Calculations on an O atom (neighbours Ga at 1.83 Å (which has 4 O), Zn at 2.00 Å (4 O), In at 2.06 Å (5 O)) in InGaZnO4 in a low-density amorphous state at 4.75 g/cm³ (defect-free, melt-quenched sample 7) with LAK ΔSCF on r2SCAN geometries (remark: not checked against measurements; a learned potential made the glass) yield an O 1s binding energy relative to the average for oxygen in the defect-free film of 0.15 eV.